According to harmonic transition-state theory on RPBE//rev-vdW-DF2, the loss of one Br atom from adsorbed MoO2Br2 to the Mo(321) surface, leaving MoO2Br* and Br*, at a NH precoverage of 12.6 per nm² (in-plane cell area 1.11 nm²) (remark: may be too fast, as any rise to the separated fragments isn't counted) has a common logarithm of the reaction probability per surface collision from the gas phase at 300 °C, layer blocking not included of 0.0.
According to r²SCAN+rVV10//rev-vdW-DF2, the reaction Al(CH3CH(CH2)CH3)F* → Al(CH3CH(CH2)CH3)* + F* on Al/Ru-terminated RuAl(110) (remark: this method puts whole depositions too far uphill; the slab's lower magnetic state isn't used) has a reaction energy relative to isolated adsorbed species, without coadsorbate interactions of 0.71 eV.
According to r²SCAN on HSE06 geometries, F on O's site next to Li on Ga's site in beta-Ga2O3 (C2/m) (charge 0, spin 1/2, on the Ga site with 4 O at a mean 1.84 Å and the O site with 3 Ga at a mean 1.91 Å, about C1 symmetry, nucleus: Li with 3 O at 1.82 to 1.95 Å and 1 F at 1.93 Å, part of the defect, 1.95 Å from the atom with the most spin) has an a_iso(⁷Li) of -2.69 MHz, an axial component b of the ⁷Li hyperfine tensor (A∥ = A_iso + 2b) of 2.58 MHz, a ⁷Li quadrupolar coupling constant CQ of 0.18 MHz and a N↑ − N↓ in the atom's Voronoi cell of -0.004 electrons.
According to r²SCAN+rVV10, La-doped antipolar orthorhombic Pbca HfO2 with 6.25% La on the cation sites and 1.56% charge-compensating O vacancies on the O sites (polar-phase (111) in-plane lattice, ε∥ = +2%, this phase in its lowest-energy epitaxial orientation, single quasirandom Hf30La2O63 supercell) has a volume per cation site of 34.35 Å³ and a (σxx + σyy)/2 with z along the plane normal, tensile positive of 6.0 GPa.
At the r²SCAN on r²SCAN+rVV10 geometries level, the reaction B-N + HBr → B-Br + H-N of one molecule with one B-N bond in a-SiBCN containing 8 at.% H (Si28B24N54C8H10 cell) (representative site, bond length 1.43 Å, first shell of attacked B: 2 N + 1 C, first shell of leaving N: 2 B + 1 Si at 107° and 120° to the bond) (remark: not checked against measurements; the glass is a bond-switching model; this glass's gap and easiest reactions may be those of defects) shows an initial-state energy (molecule next to the bond) referenced to the free gas and the bare glass of -0.40 eV.
At the optB86b-vdW on r²SCAN geometries level, Be in solid solution in titanium(IV) carbide (TiC) (Fm-3m, cubic) (rich limits from the elemental reference phases or the onset of spontaneous vacancy formation, neglecting secondary compound phases) (remark: the same calculation in r2SCAN missed its lab check) shows an equilibrium activation energy Q for diffusion via C vacancies in the Ti-rich limit, measured from its lowest-energy site of 2.00 eV and an equilibrium Ea for C-vacancy-assisted diffusion from the ground-state site, C-rich of 3.33 eV.
At the r2SCAN level, diffusion of C_i along the (131) twin interface in TiSi2 (Strukturbericht C54) (with a the shortest axis and c the longest) (remark: not checked against measurements) shows a point-defect segregation energy from bulk TiSi2 (negative if exothermic) of -1.29 eV.
According to PBEsol ΔSCF on HSE06 geometries, an O atom (bonded to 2 Si at 1.62 Å with an angle of 124°; 3.3 Å from the defect's centre; 2.2 Å into the amorphous SiO2 from the interface) at a Ge dangling bond (backed by two Si and one Ge) with added F (charge 0; 0.6 Å into the Si0.25Ge0.75 from the interface) in a stack of SiO2 on strain-relaxed Si0.25Ge0.75(001) (remark: atoms' shifts narrowly missed their lab check; one small model of the interface; the alloy is an ordered stand-in) has an O 1s core-level shift with respect to the mean binding energy in the interior of a-SiO2 without the defect of -0.54 eV, an O 1s binding energy shift due to initial-state effects, relative to the line averaged over the interior of the amorphous SiO2 before the defect is introduced of -0.34 eV and an O 1s final-state shift, referenced to the mean peak position in the interior of the pristine amorphous SiO2 of -0.20 eV.